With SevenNet-l3i5 (machine-learned potential), we obtain for AlB2GaN4 [No. 8] a lowest zone-center optical phonon frequency (negative if imaginary) of 187.6 cm-1. Calculations on CdNa2SSnTe3 [No. 8] with HSE06 yield a theoretical smallest direct gap of 1.011 eV. Calculations on AuGa2InLa [No. 44] with r2SCAN+SOC yield an atomic volume of 22.1 Å3/atom. With r2SCAN, we obtain for Ge2LaZn2 [No. 164] an atomic volume of 22.0 Å3/atom.